DFT results

Crystal	Space group	Case	Method	Remark	Result
Pb3MoO6	R-3	-	LDA	-	m_e* 0.45 m₀
NiCu3Mg2	P-3m1	-	r2SCAN	without LO-TO splitting	highest optical phonon frequency at Γ 281 cm^-1
SnPtS2Se2	P-6m2	-	optB86b-vdW	-	density of states N(E) averaged over approximately E_F ± 0.2 eV 0.461 states/eV per atom; isotropic shear modulus μ (Hill approximation) 12.30 GPa; VRH Young's modulus 34.03 GPa; second-order elastic constant C11 94.04 GPa; second-order elastic constant C12 48.67 GPa; second-order elastic constant C13 24.51 GPa
γ-TiCu	-	+1.5% biaxial strain in the (110) plane	EAM (force field)	-	lowest zone-center optical phonon frequency (negative if imaginary) 153.2 cm^-1
Zn6S3TeSe2	C2	-	LDA	doubtful: it includes the strain energy of another functional's geometry	Zn2STe–Zn2SSe mixing energy (P-4m2 endmembers as reference) 3.438 meV atom⁻¹
Sn2Cd3Se2Te3	R3m	-	r2SCAN	-	E_f -0.4 eV atom⁻¹
Mg2Hg3S4Se	R3m	-	r2SCAN	-	lowest zone-center optical phonon frequency (negative if imaginary) 18.23 cm^-1
InSb2GaAlAs5	Cm	-	PBEsol	-	D_calc 5.187 g/cm^3; mean nearest-neighbour distance 2.516 Å; a-axis length 20.32 Å; b lattice parameter 4.112 Å; unit cell dimension c 6.377 Å; angle between the a and c axes of the conventional cell 94.61 degrees
Ba2AgAu4Sb3	P-4m2	-	PBEsol	without LO-TO splitting	highest optical phonon frequency at Γ 166 cm^-1
TiSi2C3	P3m1	-	PBEsol	-	bulk modulus K 201 GPa
YPdAgGe2	I-4m2	-	PBEsol	-	E_f -0.6 eV atom⁻¹
SrMg2InSn	I4mm	-	PET-OMAD-S (machine-learned potential)	-	bulk modulus K 38 GPa
Na2CdSnBr6	R3	-	Hartree-Fock	-	calculated band-gap energy 8.8 eV
RhCu2Ga	P4/mmm	-	HSE06	-	V/N 13 A^3/atom
Sr3Ti2SnO9	P-3m1	-1.2% uniaxial strain along [11-20]	r2SCAN	-	lowest zone-center optical phonon frequency (negative if imaginary) 58.76 cm^-1; mean electronic dielectric constant ε_∞ 4.827; orientationally averaged refractive index in the long-wavelength limit 2.197
MoCu3	Pmmm	-	PBEsol	without LO-TO splitting	highest optical phonon frequency at Γ 250 cm^-1